{"formula": "Si4Ti3V", "sg": "Pmmm, no. 47", "case": "+1% (001) biaxial strain, out-of-plane dimension fixed", "xc": "r²SCAN", "calculated bandgap [eV]": 0.00}
{"formula": "Al10NbTi2W3", "sg": "P4mm, no. 99", "xc": "PBE", "DOS near EF (about ±0.4 eV) [states/eV per atom]": 0.495}
{"formula": "LiCu2F5", "sg": "Cmcm", "xc": "r²SCAN", "largest single-site spin moment (m_max) [Bohr magnetons]": 0.782}
{"formula": "HfO4Zr", "sg": "Pmmn, no. 59", "case": "+2% (001) biaxial strain, out-of-plane dimension fixed", "xc": "HSE06@PBE", "calculated Eg (direct) [eV]": 6.031}
{"formula": "Cu2O6SiZr", "sg": "R3, no. 146", "xc": "PBEsol", "remark": "doubtful", "total magnetic moment per atom [μB/atom]": 0.20}
{"formula": "β-N4Si3", "experimental value": "a = 7.608, c = 2.91 Å (β), density 3.1 g/cm³ (β, ceramic, hot-pressed)", "xc": "PBE", "a [Å]": 7.661, "c [Å]": 2.925, "volumetric mass density [g/cm3]": 3.134, "nearest-neighbor distance averaged over all atoms [Å]": 1.744, "shortest Si nearest-neighbor distance [Å]": 1.742}
{"formula": "Bi4SnTe7", "sg": "P-3m1, no. 164", "case": "biaxial ε∥ = +2.4%, (0001) plane", "experimental value": "unstrained Bi4SnTe7 (trigonal, P-3m1): a = 4.404 Å", "xc": "rev-vdW-DF2", "a [Å]": 4.545, "c [Å]": 23.48, "volumetric mass density [g/cm3]": 7.305, "nearest-neighbor distance averaged over all atoms [Å]": 3.148, "min. Sn–1NN distance [Å]": 3.196, "longest Sn bond length in the first coordination shell [Å]": 3.196}
{"formula": "AlHSe2", "sg": "Pnma, no. 62", "xc": "PBEsol+D3(BJ)", "calculated bandgap [eV]": 2.05}
{"formula": "Na2TaNbO6", "sg": "Pmm2", "xc": "PBE", "remark": "doubtful: it includes the strain energy of another functional's geometry", "total energy with respect to the Pm structure [meV/atom]": 0.79}
{"formula": "LaO3Sc", "sg": "P-3m1, no. 164", "experimental value": "LaO3Sc (perovskite, Pnma): density 5.786 g/cm³ (from unit-cell volume)", "xc": "PBE", "volumetric mass density [g/cm3]": 5.506, "nearest-neighbor distance averaged over all atoms [Å]": 2.238, "a [Å]": 3.713, "c [Å]": 11.71, "mean bond length between the Sc site and its 4 nearest neighbours [Å]": 2.156}
{"formula": "Ba2O6TiZr", "sg": "Fm-3m, no. 225", "case": "P = 5 GPa", "xc": "PBE", "a [Å]": 8.160, "volumetric mass density [g/cm3]": 6.232, "nearest-neighbor distance averaged over all atoms [Å]": 2.174, "min. Zr–1NN distance [Å]": 2.098, "longest Zr bond length in the first coordination shell [Å]": 2.098, "relative change in volume ΔV/V0 [%]": -2.946}
{"formula": "Ir3Mn", "sg": "Cmcm, no. 63", "case": "biaxial ε∥ = -2%, (001) plane", "xc": "PBEsol", "DOS near EF (about ±0.4 eV) [states/eV per atom]": 0.961, "largest single-site spin moment (m_max) [Bohr magnetons]": 1.849, "ΔE vs. the undeformed cell [meV/atom]": 24.42, "mean in-plane normal stress in the tension-positive convention [GPa]": -15.01}